Formula & Case & Method & Remark & Valence band top measured from that of the wurtzite phase, using anion alignment [eV] & ΔCBM vs. wurtzite, anion alignment [eV] \\
\hline
layered hexagonal (held flat) Al0.67Sc0.33N with In on 8.33% of the cation sites & stress-free, one quasi-random Al28Sc16In4N48 cell & HSE06 on r2SCAN+rVV10 geometries & not checked against measurements & 1.16 & -0.21 \\